Crystal; Case; Method; Remark; Shortest bond length Hf-I [Å]; Longest bond length Hf-I [Å]; Shortest bond length Hf-O (to the surface) [Å]; Longest bond length Hf-O (to the surface) [Å]; Height above the adsorbate-free surface's top heavy atom [Å]
hydroxyl-covered monoclinic ZrO2(-111) with a bridging OH density of 4.5 × 10¹⁴ cm⁻²; Hf atom (bonded to 4 I, and to 2 O of the surface) of intact adsorbed HfI4, coverage = 0.75/nm2; r²SCAN+rVV10; a bond of the surface opens; 2.79; 2.92; 2.06; 2.09; 1.5